Calculated properties

* O2 adsorbed on Cu(100) bearing a half-monolayer c(2×2) Cl adlayer in fourfold hollow sites, coverage 0.99 per nm², intact: r²SCAN+rVV10 shortest nonbonded distance from adsorbate O to surface Cl 3.39 Å, largest change in O-O bond length on adsorption 0.000 Å